Simulation summary

scalar-relativistic r2SCAN predicts that an isolated K⁰–In⁰ atom pair (lowest electronic state found, head-on collision, vs. center-of-mass energy) (remark: not checked against measurements) has a r_min(E = 1 eV) of 2.357 Å, a r_min(E = 3 eV) of 2.090 Å, a r_min(E = 10 eV) of 1.744 Å, a r_min(E = 30 eV) of 1.430 Å, a r_min(E = 100 eV) of 1.100 Å and a r_min(E = 300 eV) of 0.831 Å.
scalar-relativistic CCSD(T) gives a single gas-phase pair of neutral Zr atoms (lowest electronic state found, head-on collision, vs. center-of-mass energy) (remark: not checked against measurements) a r_min(E = 1000 eV) of 0.652 Å.
scalar-relativistic LDA predicts that an isolated Sr⁰–Sb⁰ atom pair (lowest electronic state found, head-on collision, vs. center-of-mass energy) (remark: not checked against measurements) has a r_min(E = 1000 eV) of 0.695 Å and a r_min(E = 3000 eV) of 0.4882 Å.
scalar-relativistic MP2 predicts that an isolated Mg⁰–Si⁰ atom pair (lowest electronic state found, head-on collision, vs. center-of-mass energy) (remark: not checked against measurements) has a r_min(E = 1000 eV) of 0.3659 Å and a r_min(E = 3000 eV) of 0.2251 Å.
scalar-relativistic CCSD(T) gives an isolated As⁰–Re⁰ atom pair (lowest electronic state found, head-on collision, vs. center-of-mass energy) (remark: not checked against measurements) a r_min(E = 1000 eV) of 0.671 Å.
scalar-relativistic MP2 gives an isolated V⁰–Nb⁰ atom pair (lowest electronic state found, head-on collision, vs. center-of-mass energy) (remark: not checked against measurements; less sure, as one determinant describes the pair poorly) a r_min(E = 300 eV) of 0.796 Å.
scalar-relativistic Hartree-Fock predicts that an isolated Ge⁰–Cs⁰ atom pair (lowest electronic state found, head-on collision, vs. center-of-mass energy) (remark: not checked against measurements) has a r_min(E = 1 eV) of 2.517 Å, a r_min(E = 3 eV) of 2.265 Å, a r_min(E = 10 eV) of 1.869 Å, a r_min(E = 30 eV) of 1.537 Å, a r_min(E = 100 eV) of 1.192 Å and a r_min(E = 300 eV) of 0.917 Å.
scalar-relativistic r2SCAN predicts that an isolated V⁰–Os⁰ atom pair (lowest electronic state found, head-on collision, vs. center-of-mass energy) (remark: not checked against measurements; r2SCAN's free V atom has a configuration that isn't the lowest in CCSD(T); lacks spin-orbit coupling, which matters here) has a r_min(E = 1 eV) of 1.535 Å, a r_min(E = 3 eV) of 1.491 Å, a r_min(E = 10 eV) of 1.391 Å, a r_min(E = 30 eV) of 1.246 Å and a r_min(E = 100 eV) of 1.042 Å.
scalar-relativistic ωB97M-V gives an isolated He⁰–Ni⁰ atom pair (lowest electronic state found, head-on collision, vs. center-of-mass energy) (remark: not checked against measurements) a r_min(E = 1000 eV) of 0.2213 Å and a r_min(E = 3000 eV) of 0.1218 Å.
scalar-relativistic MP2 predicts that an isolated pair of neutral Si and S atoms (lowest electronic state found, head-on collision, by centre-of-mass energy) (remark: not checked against measurements) has a r_min(E = 1000 eV) of 0.4158 Å and a r_min(E = 3000 eV) of 0.2506 Å.
scalar-relativistic ωB97M-V gives an isolated Ge⁰–Sn⁰ atom pair (lowest electronic state found, head-on collision, vs. center-of-mass energy) (remark: not checked against measurements) a r_min(E = 1000 eV) of 0.647 Å and a r_min(E = 3000 eV) of 0.4626 Å.
scalar-relativistic ωB97M-V gives an isolated pair of neutral K and As atoms (lowest electronic state found, head-on collision, by centre-of-mass energy) (remark: not checked against measurements) a r_min(E = 1000 eV) of 0.527 Å and a r_min(E = 3000 eV) of 0.3558 Å.